Relaxed structures from a DFT study of interstitial C at the threading edge (a-type) dislocation in AlN (P63mc)

They can include metastable forms and reference structures, such as a clean host or a free molecule. Learned potentials proposed many of the starting structures, and made any amorphous part.

The defect in the perfect supercell (Al336CN336, net moment 2 μB), relaxed in r2SCAN:
673
Lattice="17.088 -18.8346 0 20.1949 18.8346 0 0 0 9.9566" pbc="T T T"
Al 1.598 -1.14 0.135
Al 3.342 1.879 0.136
N 17.05 -17.019 1.869
N 15.514 -14.33 1.864
N 18.652 -14.344 1.869
N 21.769 -14.33 1.886
N 10.867 -11.655 1.879
N 17.086 -11.655 1.877
N 20.199 -11.654 1.884
N 23.312 -11.65 1.887
N 13.971 -11.648 1.877
N 9.319 -8.968 1.884
N 12.424 -8.963 1.882
N 15.534 -8.965 1.881
N 18.643 -8.966 1.882
N 21.751 -8.966 1.884
N 24.86 -8.965 1.885
N 7.77 -6.282 1.888
N 10.875 -6.277 1.885
N 13.982 -6.276 1.884
N 17.09 -6.277 1.883
N 20.196 -6.277 1.884
N 23.303 -6.277 1.884
N 26.41 -6.277 1.884
N 29.516 -6.278 1.884
N 6.221 -3.595 1.893
N 9.326 -3.589 1.889
N 12.432 -3.587 1.886
N 15.538 -3.587 1.885
N 18.643 -3.587 1.884
N 21.749 -3.587 1.884
N 24.855 -3.588 1.883
N 27.961 -3.588 1.883
N 31.067 -3.589 1.882
N 4.67 -0.901 1.894
N 7.779 -0.897 1.893
N 10.883 -0.897 1.889
N 13.987 -0.896 1.887
N 17.091 -0.897 1.885
N 20.196 -0.897 1.884
N 23.301 -0.898 1.883
N 26.406 -0.897 1.882
N 29.511 -0.897 1.88
N 32.617 -0.897 1.877
N 35.729 -0.908 1.868
N 6.252 1.797 1.892
N 9.341 1.797 1.891
N 12.439 1.795 1.888
N 15.54 1.794 1.886
N 18.643 1.793 1.885
N 21.747 1.793 1.884
N 24.851 1.793 1.883
N 27.953 1.794 1.881
N 31.053 1.797 1.877
N 34.148 1.802 1.864
N 7.78 4.49 1.891
N 10.883 4.487 1.888
N 13.986 4.485 1.887
N 17.09 4.484 1.886
N 20.195 4.483 1.885
N 23.299 4.483 1.884
N 26.403 4.484 1.882
N 29.507 4.486 1.879
N 32.609 4.492 1.874
N 9.327 7.179 1.887
N 12.432 7.177 1.887
N 15.536 7.174 1.886
N 18.642 7.173 1.886
N 21.747 7.172 1.886
N 24.853 7.172 1.885
N 27.958 7.174 1.882
N 10.877 9.867 1.885
N 13.982 9.866 1.885
N 17.087 9.861 1.886
N 20.194 9.86 1.887
N 23.302 9.859 1.887
N 26.41 9.859 1.886
N 18.638 12.545 1.887
N 21.749 12.544 1.891
N 24.862 12.54 1.889
N 15.534 12.554 1.885
N 17.086 15.242 1.884
N 20.187 15.221 1.885
N 23.318 15.215 1.892
N 1.564 -1.008 2.008
N 3.209 1.842 2.009
Al 1.578 0.884 2.336
Al 17.08 -15.212 2.443
Al 35.696 0.887 2.443
Al 13.968 -15.24 2.459
Al 20.215 -15.2 2.507
Al 12.42 -12.55 2.467
Al 15.525 -12.541 2.466
Al 18.641 -12.549 2.467
Al 21.759 -12.541 2.478
Al 10.872 -9.863 2.471
Al 13.977 -9.857 2.47
Al 17.088 -9.861 2.469
Al 20.197 -9.861 2.473
Al 23.306 -9.858 2.475
Al 26.412 -9.863 2.476
Al 9.324 -7.176 2.475
Al 12.428 -7.172 2.473
Al 15.536 -7.172 2.472
Al 18.643 -7.173 2.473
Al 21.75 -7.173 2.474
Al 24.857 -7.172 2.474
Al 27.963 -7.174 2.474
Al 4.675 -4.506 2.485
Al 7.775 -4.489 2.479
Al 10.879 -4.484 2.477
Al 13.985 -4.484 2.474
Al 17.09 -4.484 2.474
Al 20.196 -4.484 2.473
Al 23.302 -4.484 2.473
Al 26.408 -4.484 2.473
Al 29.514 -4.484 2.472
Al 3.151 -1.839 2.521
Al 6.228 -1.8 2.48
Al 9.331 -1.796 2.48
Al 12.435 -1.794 2.477
Al 15.539 -1.794 2.475
Al 18.644 -1.794 2.474
Al 21.749 -1.794 2.473
Al 24.854 -1.794 2.473
Al 27.959 -1.794 2.471
Al 31.064 -1.794 2.469
Al 34.169 -1.796 2.467
Al 4.723 0.883 2.521
Al 7.795 0.896 2.485
Al 10.889 0.897 2.48
Al 13.989 0.897 2.477
Al 17.092 0.896 2.475
Al 20.195 0.896 2.474
Al 23.3 0.896 2.473
Al 26.403 0.896 2.472
Al 29.505 0.896 2.469
Al 32.605 0.898 2.466
Al 6.226 3.593 2.481
Al 9.332 3.591 2.48
Al 12.435 3.589 2.477
Al 15.538 3.587 2.476
Al 18.643 3.586 2.475
Al 21.747 3.586 2.474
Al 24.852 3.586 2.473
Al 27.956 3.587 2.47
Al 31.059 3.59 2.466
Al 7.774 6.284 2.478
Al 10.879 6.281 2.477
Al 13.984 6.278 2.476
Al 17.089 6.277 2.476
Al 20.194 6.276 2.475
Al 23.3 6.275 2.474
Al 26.406 6.276 2.473
Al 29.511 6.279 2.47
Al 12.43 8.97 2.475
Al 15.534 8.967 2.475
Al 18.641 8.965 2.476
Al 21.748 8.964 2.476
Al 24.856 8.964 2.475
Al 27.963 8.966 2.474
Al 26.415 11.65 2.478
Al 13.98 11.659 2.474
Al 17.084 11.653 2.476
Al 20.194 11.652 2.478
Al 23.304 11.65 2.479
Al 15.531 14.348 2.473
Al 18.634 14.335 2.478
Al 21.75 14.338 2.481
Al 20.164 17.002 2.507
N 17.08 -15.204 4.322
N 1.548 0.901 4.33
N 35.688 0.883 4.322
N 13.972 -15.242 4.358
N 20.2 -15.212 4.388
N 12.422 -12.551 4.366
N 15.527 -12.541 4.363
N 18.641 -12.547 4.369
N 21.755 -12.548 4.378
N 10.873 -9.863 4.371
N 13.978 -9.857 4.369
N 17.088 -9.859 4.369
N 20.197 -9.861 4.373
N 23.305 -9.861 4.375
N 26.411 -9.864 4.375
N 9.324 -7.176 4.375
N 12.429 -7.171 4.373
N 15.536 -7.172 4.372
N 18.643 -7.173 4.372
N 21.75 -7.173 4.373
N 24.857 -7.173 4.374
N 27.963 -7.174 4.374
N 4.67 -4.497 4.383
N 7.774 -4.488 4.379
N 10.879 -4.484 4.376
N 13.985 -4.483 4.374
N 17.09 -4.483 4.373
N 20.196 -4.484 4.373
N 23.302 -4.484 4.373
N 26.408 -4.484 4.373
N 29.514 -4.485 4.372
N 3.142 -1.817 4.399
N 6.227 -1.8 4.383
N 9.33 -1.795 4.379
N 12.434 -1.794 4.376
N 15.539 -1.794 4.375
N 18.643 -1.794 4.374
N 21.748 -1.794 4.373
N 24.853 -1.795 4.372
N 27.958 -1.795 4.371
N 31.063 -1.795 4.369
N 34.167 -1.797 4.369
N 4.699 0.88 4.399
N 7.785 0.896 4.384
N 10.885 0.897 4.378
N 13.988 0.897 4.376
N 17.091 0.896 4.375
N 20.195 0.896 4.374
N 23.299 0.896 4.373
N 26.403 0.896 4.371
N 29.505 0.896 4.368
N 32.605 0.896 4.363
N 6.219 3.59 4.382
N 9.328 3.589 4.379
N 12.433 3.588 4.377
N 15.537 3.587 4.375
N 18.642 3.586 4.375
N 21.747 3.586 4.374
N 24.852 3.586 4.372
N 27.956 3.587 4.37
N 31.061 3.59 4.365
N 7.772 6.282 4.378
N 10.878 6.28 4.377
N 13.983 6.278 4.376
N 17.089 6.277 4.375
N 20.194 6.276 4.375
N 23.3 6.276 4.374
N 26.406 6.277 4.372
N 29.512 6.279 4.37
N 12.429 8.969 4.375
N 15.534 8.967 4.375
N 18.641 8.966 4.376
N 21.748 8.966 4.376
N 24.855 8.966 4.375
N 27.963 8.967 4.373
N 13.98 11.659 4.374
N 17.086 11.655 4.375
N 20.194 11.655 4.377
N 23.303 11.655 4.378
N 26.414 11.653 4.377
N 15.532 14.348 4.373
N 18.637 14.342 4.378
N 21.749 14.346 4.382
N 20.167 17.02 4.388
Al 17.042 -17.014 4.826
Al 15.523 -14.337 4.945
Al 1.556 -0.92 4.888
Al 3.129 1.805 4.888
Al 34.158 1.797 4.945
Al 18.634 -14.34 4.961
Al 21.758 -14.339 4.979
Al 10.869 -11.657 4.958
Al 13.973 -11.65 4.956
Al 17.085 -11.653 4.956
Al 20.196 -11.655 4.962
Al 23.308 -11.653 4.966
Al 9.32 -8.969 4.963
Al 12.425 -8.964 4.96
Al 15.534 -8.965 4.959
Al 18.642 -8.966 4.96
Al 21.75 -8.966 4.963
Al 24.858 -8.966 4.964
Al 7.771 -6.282 4.966
Al 10.876 -6.277 4.964
Al 13.983 -6.276 4.962
Al 17.09 -6.277 4.962
Al 20.196 -6.277 4.962
Al 23.303 -6.277 4.963
Al 26.41 -6.277 4.963
Al 29.516 -6.278 4.963
Al 6.222 -3.593 4.971
Al 9.326 -3.589 4.968
Al 12.432 -3.587 4.965
Al 15.538 -3.587 4.963
Al 18.643 -3.587 4.963
Al 21.749 -3.588 4.962
Al 24.855 -3.588 4.962
Al 27.961 -3.588 4.961
Al 31.067 -3.588 4.96
Al 4.68 -0.907 4.992
Al 7.778 -0.899 4.971
Al 10.882 -0.897 4.968
Al 13.986 -0.897 4.965
Al 17.091 -0.897 4.964
Al 20.196 -0.897 4.963
Al 23.301 -0.898 4.962
Al 26.406 -0.898 4.961
Al 29.511 -0.897 4.959
Al 32.615 -0.897 4.956
Al 35.717 -0.895 4.961
Al 6.236 1.797 4.981
Al 9.335 1.796 4.97
Al 12.436 1.795 4.967
Al 15.539 1.794 4.965
Al 18.643 1.793 4.964
Al 21.747 1.793 4.963
Al 24.851 1.793 4.961
Al 27.955 1.794 4.959
Al 31.056 1.796 4.955
Al 7.774 4.488 4.968
Al 10.881 4.487 4.967
Al 13.985 4.485 4.966
Al 17.09 4.484 4.965
Al 20.195 4.483 4.964
Al 23.3 4.483 4.963
Al 26.404 4.484 4.961
Al 29.509 4.486 4.958
Al 32.613 4.489 4.952
Al 9.325 7.178 4.966
Al 12.431 7.176 4.965
Al 15.536 7.174 4.965
Al 18.642 7.173 4.965
Al 21.747 7.172 4.964
Al 24.853 7.172 4.963
Al 27.959 7.174 4.961
Al 10.876 9.867 4.964
Al 13.982 9.866 4.964
Al 17.087 9.863 4.965
Al 20.195 9.862 4.966
Al 23.302 9.861 4.966
Al 26.41 9.861 4.965
Al 18.639 12.55 4.966
Al 24.86 12.546 4.969
Al 15.533 12.555 4.963
Al 21.749 12.55 4.968
Al 17.085 15.245 4.962
Al 20.19 15.235 4.979
Al 23.31 15.228 4.981
N 16.982 -16.979 6.678
N 15.513 -14.328 6.844
N 1.559 -0.91 6.797
N 3.121 1.797 6.797
N 34.146 1.802 6.843
N 18.636 -14.354 6.865
N 21.752 -14.35 6.877
N 10.866 -11.655 6.857
N 17.087 -11.655 6.857
N 20.195 -11.659 6.862
N 23.306 -11.656 6.865
N 13.97 -11.647 6.854
N 9.318 -8.968 6.862
N 12.423 -8.963 6.859
N 15.534 -8.965 6.859
N 18.643 -8.966 6.86
N 21.75 -8.968 6.863
N 24.858 -8.967 6.864
N 7.769 -6.28 6.866
N 10.874 -6.276 6.863
N 13.982 -6.276 6.862
N 17.09 -6.277 6.861
N 20.197 -6.277 6.862
N 23.303 -6.278 6.862
N 26.41 -6.277 6.862
N 29.516 -6.278 6.862
N 6.219 -3.59 6.871
N 9.325 -3.588 6.867
N 12.431 -3.587 6.864
N 15.537 -3.587 6.863
N 18.643 -3.587 6.862
N 21.749 -3.588 6.862
N 24.855 -3.588 6.862
N 27.961 -3.588 6.861
N 31.067 -3.588 6.86
N 4.667 -0.899 6.888
N 7.774 -0.898 6.871
N 10.88 -0.897 6.867
N 13.986 -0.896 6.865
N 17.091 -0.897 6.863
N 20.196 -0.897 6.863
N 23.301 -0.898 6.862
N 26.406 -0.898 6.86
N 29.511 -0.897 6.859
N 32.618 -0.897 6.856
N 35.73 -0.889 6.865
N 6.228 1.798 6.875
N 9.333 1.796 6.868
N 12.436 1.795 6.866
N 15.539 1.794 6.864
N 18.643 1.794 6.863
N 21.747 1.793 6.862
N 24.851 1.793 6.861
N 27.953 1.794 6.858
N 31.052 1.797 6.853
N 7.775 4.488 6.868
N 10.881 4.487 6.867
N 13.986 4.485 6.865
N 17.09 4.484 6.864
N 20.195 4.483 6.863
N 23.299 4.483 6.862
N 26.403 4.484 6.86
N 29.506 4.487 6.857
N 32.607 4.493 6.851
N 9.325 7.178 6.865
N 12.431 7.176 6.865
N 15.536 7.175 6.864
N 18.642 7.173 6.864
N 21.747 7.173 6.864
N 24.853 7.173 6.863
N 27.958 7.175 6.86
N 10.877 9.867 6.864
N 13.983 9.866 6.864
N 17.088 9.864 6.864
N 20.194 9.862 6.865
N 23.301 9.861 6.865
N 26.408 9.861 6.864
N 24.858 12.547 6.867
N 15.535 12.556 6.863
N 18.641 12.553 6.865
N 21.749 12.55 6.868
N 17.087 15.248 6.862
N 20.196 15.245 6.877
N 23.305 15.235 6.875
Al 1.479 0.941 7.085
Al 20.191 -15.265 7.448
Al 13.965 -15.238 7.432
Al 17.062 -15.244 7.417
Al 18.639 -12.556 7.449
Al 12.42 -12.549 7.444
Al 15.524 -12.541 7.439
Al 10.872 -9.862 7.449
Al 13.977 -9.857 7.447
Al 17.088 -9.862 7.448
Al 3.101 -1.795 7.449
Al 27.959 -1.795 7.449
Al 31.065 -1.795 7.448
Al 34.174 -1.791 7.449
Al 4.66 0.904 7.449
Al 26.403 0.896 7.449
Al 29.505 0.897 7.446
Al 32.604 0.899 7.439
Al 35.714 0.918 7.416
Al 27.955 3.587 7.448
Al 31.058 3.59 7.443
Al 29.511 6.279 7.448
Al 20.209 17.055 7.448
Al 21.75 -12.552 7.453
Al 20.195 -9.864 7.451
Al 23.304 -9.862 7.453
Al 26.412 -9.863 7.454
Al 9.323 -7.175 7.453
Al 12.428 -7.171 7.451
Al 15.536 -7.172 7.45
Al 18.643 -7.173 7.451
Al 21.749 -7.174 7.452
Al 24.857 -7.173 7.452
Al 27.963 -7.174 7.452
Al 4.668 -4.494 7.457
Al 7.773 -4.487 7.457
Al 10.878 -4.484 7.455
Al 13.984 -4.483 7.453
Al 17.09 -4.484 7.452
Al 20.196 -4.484 7.452
Al 23.302 -4.484 7.452
Al 26.408 -4.484 7.451
Al 29.515 -4.485 7.451
Al 6.222 -1.797 7.468
Al 9.328 -1.795 7.458
Al 12.434 -1.794 7.455
Al 15.538 -1.794 7.453
Al 18.643 -1.794 7.452
Al 21.748 -1.794 7.452
Al 24.854 -1.794 7.451
Al 7.781 0.896 7.458
Al 10.885 0.897 7.456
Al 13.988 0.897 7.455
Al 17.091 0.896 7.453
Al 20.195 0.896 7.452
Al 23.299 0.896 7.451
Al 6.222 3.591 7.461
Al 9.329 3.59 7.457
Al 12.434 3.588 7.455
Al 15.538 3.587 7.454
Al 18.642 3.586 7.453
Al 21.747 3.586 7.452
Al 24.852 3.586 7.451
Al 7.772 6.282 7.455
Al 10.878 6.28 7.455
Al 13.984 6.278 7.454
Al 17.089 6.277 7.454
Al 20.194 6.276 7.453
Al 23.3 6.276 7.452
Al 26.406 6.277 7.451
Al 12.429 8.97 7.454
Al 15.535 8.968 7.454
Al 18.641 8.966 7.454
Al 21.748 8.965 7.454
Al 24.855 8.965 7.453
Al 27.962 8.967 7.452
Al 13.981 11.66 7.452
Al 17.086 11.657 7.453
Al 20.194 11.655 7.455
Al 23.303 11.654 7.456
Al 26.413 11.653 7.455
Al 18.638 14.348 7.453
Al 21.75 14.343 7.461
Al 15.533 14.351 7.451
N 18.185 -17.675 8.842
N 13.957 -15.233 9.335
N 17.037 -15.173 9.334
N 18.644 -12.551 9.347
N 12.418 -12.546 9.344
N 15.517 -12.52 9.338
N 10.872 -9.861 9.349
N 13.975 -9.85 9.346
N 17.089 -9.859 9.348
N 15.536 -7.171 9.35
N 27.958 -1.795 9.349
N 31.063 -1.797 9.347
N 34.173 -1.798 9.347
N 26.401 0.895 9.349
N 29.498 0.895 9.345
N 32.581 0.894 9.338
N 35.64 0.905 9.334
N 27.954 3.587 9.348
N 31.055 3.59 9.344
N 29.511 6.279 9.348
N 20.221 -15.242 9.361
N 21.756 -12.539 9.351
N 20.196 -9.861 9.351
N 23.306 -9.858 9.352
N 26.412 -9.862 9.353
N 9.324 -7.176 9.353
N 12.428 -7.169 9.351
N 18.643 -7.172 9.35
N 21.75 -7.173 9.351
N 24.857 -7.172 9.352
N 27.963 -7.174 9.352
N 4.687 -4.516 9.355
N 7.777 -4.489 9.357
N 10.88 -4.484 9.354
N 13.985 -4.483 9.352
N 17.091 -4.483 9.351
N 20.196 -4.484 9.351
N 23.302 -4.484 9.351
N 26.408 -4.484 9.351
N 29.513 -4.485 9.35
N 3.146 -1.87 9.354
N 6.228 -1.8 9.366
N 9.332 -1.797 9.357
N 12.435 -1.794 9.354
N 15.539 -1.794 9.353
N 18.644 -1.794 9.352
N 21.748 -1.794 9.351
N 24.853 -1.795 9.35
N 4.747 0.903 9.354
N 7.81 0.892 9.356
N 10.893 0.896 9.355
N 13.99 0.896 9.354
N 17.092 0.896 9.353
N 20.195 0.896 9.352
N 23.299 0.895 9.351
N 6.232 3.595 9.363
N 9.332 3.59 9.357
N 12.435 3.588 9.355
N 15.538 3.587 9.354
N 18.642 3.586 9.353
N 21.747 3.586 9.352
N 24.851 3.586 9.35
N 7.774 6.285 9.355
N 10.879 6.281 9.355
N 13.983 6.278 9.354
N 17.089 6.277 9.353
N 20.194 6.276 9.353
N 23.3 6.276 9.352
N 26.406 6.277 9.35
N 12.429 8.97 9.353
N 15.534 8.967 9.353
N 18.64 8.965 9.354
N 21.747 8.964 9.354
N 24.856 8.964 9.353
N 27.964 8.965 9.351
N 26.418 11.647 9.354
N 13.98 11.659 9.352
N 17.084 11.654 9.353
N 20.193 11.652 9.355
N 23.305 11.65 9.356
N 15.531 14.348 9.351
N 18.63 14.336 9.351
N 21.751 14.333 9.363
N 20.204 17.018 9.361
Al 16.898 -16.931 9.939
Al 18.639 -14.351 9.926
Al 15.492 -14.299 9.924
Al 21.771 -14.32 9.942
Al 10.866 -11.654 9.937
Al 17.086 -11.653 9.933
Al 20.196 -11.653 9.94
Al 13.966 -11.639 9.934
Al 23.311 -11.648 9.943
Al 9.319 -8.969 9.941
Al 12.423 -8.961 9.939
Al 15.534 -8.964 9.937
Al 18.642 -8.965 9.939
Al 21.75 -8.965 9.941
Al 24.859 -8.964 9.942
Al 7.772 -6.282 9.944
Al 10.876 -6.277 9.942
Al 13.983 -6.276 9.94
Al 17.09 -6.276 9.94
Al 20.196 -6.277 9.94
Al 23.303 -6.277 9.941
Al 26.41 -6.277 9.941
Al 29.516 -6.278 9.941
Al 6.225 -3.595 9.948
Al 9.328 -3.589 9.945
Al 12.433 -3.587 9.943
Al 15.538 -3.587 9.942
Al 18.644 -3.587 9.941
Al 21.749 -3.587 9.941
Al 24.855 -3.588 9.94
Al 27.961 -3.588 9.939
Al 31.066 -3.589 9.939
Al 4.668 -0.9 9.945
Al 7.782 -0.9 9.949
Al 10.884 -0.897 9.945
Al 13.987 -0.897 9.943
Al 17.091 -0.897 9.942
Al 20.196 -0.897 9.941
Al 23.301 -0.898 9.94
Al 26.405 -0.898 9.939
Al 29.51 -0.898 9.936
Al 32.616 -0.898 9.932
Al 35.729 -0.894 9.926
C 1.818 0.745 9.855
Al 6.283 1.798 9.947
Al 9.349 1.796 9.948
Al 12.441 1.795 9.945
Al 15.541 1.794 9.943
Al 18.644 1.793 9.942
Al 21.747 1.793 9.941
Al 24.85 1.793 9.94
Al 27.951 1.794 9.938
Al 31.043 1.796 9.934
Al 34.11 1.806 9.924
Al 7.783 4.493 9.949
Al 10.884 4.488 9.945
Al 13.987 4.485 9.944
Al 17.09 4.484 9.943
Al 20.195 4.483 9.942
Al 23.299 4.483 9.941
Al 26.403 4.484 9.939
Al 29.505 4.487 9.936
Al 32.602 4.496 9.931
Al 9.327 7.18 9.944
Al 12.432 7.177 9.943
Al 15.536 7.174 9.943
Al 18.641 7.172 9.943
Al 21.747 7.172 9.943
Al 24.853 7.171 9.942
Al 27.959 7.173 9.94
Al 10.877 9.868 9.942
Al 13.982 9.866 9.942
Al 17.087 9.861 9.943
Al 20.194 9.859 9.944
Al 23.302 9.857 9.944
Al 26.411 9.857 9.943
Al 18.636 12.545 9.943
Al 21.748 12.54 9.948
Al 24.867 12.533 9.947
Al 15.533 12.555 9.941
Al 17.083 15.245 9.94
Al 20.181 15.214 9.942
Al 23.333 15.187 9.947
